Simulation summary

formula & space group & case & functional & ionization potential [eV] \\
\hline
In2Ga4As3Sb3 & P31m & (10-10) surface, 12.7 Å film & DFT-PBEsol & 4.7 \\
Rb$_{2}$CdFCl$_{3}$(100) slab & Immm & 11.1 Å film & DFT (LDA) & 6.1 \\
Cs$_{2}$SrZn$_{2}$Se$_{4}$(010) slab & C2/m & 6.3 Å film & DFT-HSE06 & 4.0 \\
rhodium(III) oxide(II) & - & (100)-oriented surface, 7.2 Å film & DFT-HSE06 & 5.5 \\
Cu$_{2}$CrS$_{4}$ & - & neutral missing copper atom in a sheet, 28-atom cell & DFT-PBEsol & 5.5 \\
RbAgC$_{2}$(110) slab & P4/mmm & 18.9 Å film & HISS & 6.0 \\
Hf$_{2}$TiS$_{4}$Se$_{2}$ & C2/m & isolated sheet, 2 layers & optPBE-vdW & 5.9 \\
Hf3ZrS2Se6 & - & sheet & HSEsol & 6.4 \\
Cs$_{2}$VCl$_{4}$Br$_{2}$(101) slab & I4/mmm & 11.9 Å film & DFT-HSE06 & 7.0 \\
silver orthosilicate(001) slab & P4$_{2}$/n & 4.6 Å film & DFT-PBEsol & 6.0 \\
RbBaBr$_{3}$(100) slab & Pmmn & 12.2 Å film & DFT-r2SCAN & 5.7 \\
cesium borohydride & - & film with its surfaces parallel to the (001) planes, about 14 Å thick (on the ordered crystal's own axes), with F for the outermost H & DFT-r2SCAN & 6.6 \\
Zr$_{3}$S$_{5}$Te & P31m & isolated sheet, 2 layers & DFT (LDA) & 6.1 \\
cesium tetrachloroaluminate(100) slab & Pnma & 5.8 Å film & r2SCAN+rVV10 & 7.8 \\
Rb$_{2}$NiSb$_{2}$(100) slab & Cmcm & 7.3 Å film & HISS+SOC & 3.1 \\
Cd2SSe & Pmmn & (100) surface, 3.9 Å film & DFT-r2SCAN & 5.5 \\